Simulation summary

DFT-PBEsol gives TlGe2Sb (I-42d) (remark: without LO-TO splitting) a top zone-centre optical mode of 201 1/cm.

DFT (r2SCAN) predicts that InCuSr2O3S (P4/nmm, no. 129) (under biaxial strain of -0.8% in the (001) plane) has a lowest zone-center optical phonon frequency (negative if imaginary) of 18.74 1/cm.

GFN1-xTB (tight binding) predicts that Ge2C (Imm2) has a V/N of 16 A^3/atom.

PET-OMAD-S (machine-learned potential) gives In2GaAlP3Sb (Cm) a shear modulus (VRH average) of 30.32 GPa, a VRH-averaged elastic modulus E of 78.47 GPa, a highest phonon frequency at q = 0 for the cell used in the calculation of 381.8 1/cm, a mixing energy relative to In3AlP3Sb and Ga3AlP3Sb in the R3m structure of 9.717 meV/atom, a polycrystalline Poisson's ratio ν (Hill average) of 0.294 and a Vickers hardness HV from an empirical formula of 4.579 GPa.

PET-OMAD-S+D3(BJ) (machine-learned potential) predicts that SnCu2Cl6 (R3, no. 146) (under biaxial strain of +3% in the (0001) plane) (remark: without LO-TO splitting) has a top zone-centre optical mode of 288 1/cm.

PET-MAD-S 1.6 (machine-learned potential) predicts that PbC2Si5 (Cm, no. 8) (remark: doubtful: it relaxed to a cell whose proportions differ from the given one's by over 8%) has an incompressibility of 105 GPa.

DD-PBE0 gives ZrGeO4 (Cmmm) (-3% biaxial strain in the (001) plane) a theoretical Eg^dir of 3.716 eV.

mBJ predicts that NbTlO4 (P2/c, no. 13) has a CBM effective mass of 0.98 mₑ.

r2SCAN+rVV10 predicts that C2F6S (P21/m, no. 11) (at p = 4 GPa) has a V/N of 11 A^3/atom.

DD-r2SCANH gives lithium zinc phosphate (LiZnPO4) (I-4, no. 82) (under uniaxial strain of +1% in the [100] direction, other dimensions fixed) a theoretical Eg^dir of 9.557 eV.

DFT-PBEsol predicts that Mg2CdZn2Se5 (I-4m2) has a static εr of 9.

r2SCAN+rVV10 gives MgGeZn2SO3 (Pmm2, no. 25) a V/N of 16 A^3/atom.

DFT-PBEsol predicts that LaSrS2F (P4/nmm, no. 129) (remark: doubtful: the gap is so narrow that the bands may be inverted) has a harmonic average of the effective mass of holes over crystal directions of 1.167 mₑ.

GAM predicts that ZnReO3 (R-3) has a CBM effective mass of 2.16 mₑ.

DFT (r2SCAN) gives Rb2TeBr5Cl (I4) a V/N of 35 A^3/atom.

r2SCAN+D3(BJ) gives GaKGeS4 (I-4, no. 82) (in the KGaSnS4 lattice) a static εr of 8.

SCAN gives RuHfBaAs2 (I-4m2, no. 119) (in the BaTaRuAs2 lattice) a DOS within ~0.2 eV of EF of 0.479 states/eV per atom.

DFT-PBEsol gives GaIn4ScN6 (C2/m, no. 12) (remark: without LO-TO splitting) a top zone-centre optical mode of 593 1/cm.

DFT (r2SCAN) predicts that dicobalt germanide (Co2Ge) (Fm-3m, no. 225) (remark: doubtful) has a V/N of 13 A^3/atom.

HSEsol predicts that Zr3HfSe6Te2 (P3m1, no. 156) has a theoretical E_gap of 0.0 eV.

DFT (LDA) predicts that CuAgLaCa (F-43m, no. 216) (remark: without LO-TO splitting) has a top zone-centre optical mode of 176 1/cm.

hybrid DFT (HSE06) gives AlIn5SbAs5 (P1) a CBM effective mass of 0.06 mₑ.

PET-MAD-S 1.6 (machine-learned potential) predicts that Sn4Cu (Ccce, no. 68) (under uniaxial strain of -2% in the [010] direction) (remark: doubtful) has a lowest zone-center optical phonon frequency (negative if imaginary) of 24.82 1/cm.

DFT (r2SCAN) predicts that RhFeBaP2 (I-4m2, no. 119) (under uniaxial strain of +0.5% in the [001] direction) (remark: without LO-TO splitting) has a top zone-centre optical mode of 400 1/cm.

MACE-MPA-0 (machine-learned potential) gives GaZnY2 (P4/mmm, no. 123) a c44 of 41.87 GPa, a polycrystalline Poisson's ratio ν (Hill average) of 0.284, a polycrystalline longitudinal elastic wave velocity vl of 4.392 km s⁻¹, a transverse elastic wave velocity in the polycrystal of 2.413 km s⁻¹ and a Debye temperature from elastic constants of 281.8 K.

DFT-PBEsol gives TlCuI4 (I-4, no. 82) a harmonic average of the effective mass of holes over crystal directions of 0.522 mₑ, a shear modulus (VRH average) of 5.57 GPa, a VRH-averaged elastic modulus E of 13.73 GPa, a c11 of 12.00 GPa and a c12 of 4.21 GPa.

MACE-MPA-0 (machine-learned potential) gives BiGa2SbO8 (Cmmm, no. 65) a ΔHf of -1.6 eV/atom.

r2SCAN+D3(BJ) predicts that CB4Cl6O (R3m, no. 160) has a lowest zone-center optical phonon frequency (negative if imaginary) of 34.10 1/cm.

DFT (r2SCAN) predicts that Al5GaSb5As (Cm, no. 8) has a ΔHf of -0.3 eV/atom.

DFT (LDA) gives RbCs3I4 (Cmmm, no. 65) a harmonic average of the effective mass of holes over crystal directions of 1.123 mₑ.

DFT-PBEsol gives Sc2InAlN4 (R3m) a c13 of 99.19 GPa, a c33 of 438.9 GPa, a c44 of 121.0 GPa, a polycrystalline Poisson's ratio ν (Hill average) of 0.238, a polycrystalline longitudinal elastic wave velocity vl of 8.426 km s⁻¹ and a transverse elastic wave velocity in the polycrystal of 4.942 km s⁻¹.

GW (G0W0 from PBE) predicts that Zn2CdS3 (I-4m2, no. 119) has a theoretical Eg^dir of 2.620 eV.